First-principles data

r²SCAN+rVV10 gives a top La atom (originally bonded to 8 Cl) carrying 1 PMe3 on LaCl3(10-10) (1.96 nm² cell) a Bader charge on La of 2.10 e, a total Bader charge on the ligands of 0.14 e, an outward displacement Δz of the lanthanum atom of 0.17 angstrom, a shortest surface bond of the La atom of 2.93 angstrom and a number of bonds anchoring the lanthanum atom to the surface that remain of 8.

r²SCAN+rVV10 gives a top La atom (originally bonded to 9 F) carrying 1 acac (the surface has 1 F fewer) on LaF3(0001) (1.33 nm² cell) a Bader charge on La of 2.37 e, a total Bader charge on the ligands of -0.72 e, an outward displacement Δz of the lanthanum atom of -0.05 angstrom, a shortest surface bond of the La atom of 2.39 angstrom and a number of bonds anchoring the lanthanum atom to the surface that remain of 8.